the third transition state in the aqueous cleavage of the Hf-O bond of Hf(OH)3-OSi(OH)3 (a cluster model of a silicate of Hf) by HF (3 further explicit waters, etchant at 1 mol/L, a path on which the metal first binds the new group; at this point: Hf-O breaks) was studied in ωB97M-V/SMD//B3LYP-D4, where its Wiberg bond order (WBO) of the hafnium–oxygen bond to the leaving group equals 0.05, its partial charge on the central Hf from IAO population analysis equals 1.86 e and its charge of the departing O atom in the intrinsic atomic orbital basis equals -0.92 e.
the third transition state in the aqueous cleavage of the Hf-O bond of HfF3-OSi(OH)3 (a cluster model of a silicate of Hf) by HF (3 further explicit waters, etchant at 1 mol/L, a path on which the metal first binds the new group; at this point: H transfer) was studied in ωB97M-V/SMD//B3LYP-D4, where its Wiberg bond order (WBO) of the hafnium–oxygen bond to the leaving group equals 0.44, its partial charge on the central Hf from IAO population analysis equals 1.89 e and its charge of the departing O atom in the intrinsic atomic orbital basis equals -0.94 e.